r2SCAN meta-GGA predicts that La₃CuGe₃ in Imm2 has a d_max from Ge to its first coordination shell of 2.652 Å.